DFT results

## PbZrO3 (P21/m), -2.4% uniaxial strain along [010]
r2SCAN meta-GGA results
mean electron mass: 0.60 electron masses

## cubic F6 K1 Sb1 (Fm3̄m)
DFT (PBEsol) results
mean electron mass: 1.11 electron masses